Au6 Ga2 Sr1 in C2/m, #12, Va_Au (q = 0) defect (9-fold site), 36-atom supercell by v2-sregTM → electronic density of states near the Fermi level (within about 0.4 eV) 0.344 states/eV per atom
In1 Ni4 Sb1 in Cmcm, #63 by DFT-PBEsol → electronic density of states near the Fermi level (within about 0.4 eV) 0.654 states/eV per atom
Hf2 N6 Ti3 V1 in Pm, #6, Hf_Ti (q = 0) defect (site 2 of 3), 24-atom supercell by r²SCAN+rVV10 → electronic density of states near the Fermi level (within about 0.4 eV) 0.368 states/eV per atom, spin polarization P close to the Fermi level 7.19 %, total spin moment per cell 4.299 μ_B, max. atomic spin moment ms 1.843 μ_B
Co2 Fe3 Ni2 in R3m, #160, Pd_Ni defect (site 2 of 2), 12.5% Pd-doped by DFT-PBEsol → electronic density of states near the Fermi level (within about 0.4 eV) 1.296 states/eV per atom, spin polarization P close to the Fermi level -36.67 %, total spin moment per cell 47.1 μ_B, max. atomic spin moment ms 2.549 μ_B
Ti4V2C3N3 in P3m1 by WC → electronic density of states near the Fermi level (within about 0.4 eV) 0.440 states/eV per atom
hexagonal Ni3In, Sb_In defect, 1 of 6 replaced by OFR2 → electronic density of states near the Fermi level (within about 0.4 eV) 1.099 states/eV per atom, spin polarization P close to the Fermi level -11.34 %, max. atomic spin moment ms 0.129 μ_B
Ge1 S2 Sc3 in P-3m1, #164, Bi_Ge defect, 1 of 4 replaced by DFT (LDA) → electronic density of states near the Fermi level (within about 0.4 eV) 0.452 states/eV per atom
Cl8 K1 Pb1 Rb2 Sn1 in P-1, #2 by DFT-r2SCAN (remark: doubtful: the average over energy may be far from the value at the Fermi level itself, and can even change the other way) → electronic density of states near the Fermi level (within about 0.4 eV) 0.214 states/eV per atom
Al1 Mo12 Ti1 in P2/m, #10 by DFT-r2SCAN → electronic density of states near the Fermi level (within about 0.4 eV) 0.596 states/eV per atom, alloy formation enthalpy from the R-3m parent compounds TiMo6 and AlMo6 2.636 meV/atom
V3Ru in Cmcm, Ta substituting for V (site 1 of 2), 16.7% Ta by r²SCAN+SOC → electronic density of states near the Fermi level (within about 0.4 eV) 0.649 states/eV per atom
Ca1 Ir2 Si2 Sr1 in P4mm, #99, Ni_Ir defect, 1 of 8 replaced by DFT (LDA) → electronic density of states near the Fermi level (within about 0.4 eV) 0.501 states/eV per atom
Cu4 Mg1 Sc1 in F-43m, #216 by DFT-HSE06 → electronic density of states near the Fermi level (within about 0.4 eV) 0.373 states/eV per atom, shear modulus (VRH average) 47.36 GPa, Young's modulus (Voigt–Reuss–Hill average) 122.1 GPa, single-crystal elastic constant C11 147.1 GPa, single-crystal elastic constant C12 71.45 GPa, single-crystal elastic constant C44 55.02 GPa